## Ta2Pd [I4/mcm]
r2SCAN results
density: 14.99 g/cm³
mean distance to the nearest neighbour: 2.669 Å
lattice constant a: 6.390 Å
lattice constant c: 5.081 Å
shortest distance from Pd to another atom: 2.540 Å